{"formula": "SrAlInSnO6", "sg": "R3, #146", "case": "(11-20) in-plane biaxial strain of +1%", "xc": "r²SCAN", "V/N [A^3/atom]": 15}
{"formula": "ZnPtSn", "sg": "F-43m, #216", "xc": "PET-MAD-S 1.6 (machine-learned potential)", "remark": "without LO-TO splitting", "highest Γ-point phonon frequency [1/cm]": 155}
{"formula": "VMo2W3", "sg": "P4/mmm, #123", "xc": "MACE-MPA-0 (machine-learned potential)", "frequency of the lowest Γ-point optical mode (negative values denote imaginary frequencies) [1/cm]": 90.03}
{"formula": "K2TeBr4I2", "sg": "I4/m", "xc": "r²SCAN", "frequency of the lowest Γ-point optical mode (negative values denote imaginary frequencies) [1/cm]": 18.41, "mean high-frequency relative permittivity": 4.103, "long-wavelength index of refraction (isotropic average)": 2.026, "double refraction (n_e − n_o)": 0.178}